DFT results

Within HSE06, the (001) surface of reidite (ZrSiO4) [I41/a] (10.6 Å film) is found to have a calculated band gap of 5.7 eV. Experiment gives bulk ZrSiO4 (phase not stated) a band gap of 6.5 eV (approximate).